We ran GGA-PBEsol on double perovskite Ba2ZnOsO6 (pressurized to 3 GPa) and found that its net magnetic moment is 0.20 μB/atom.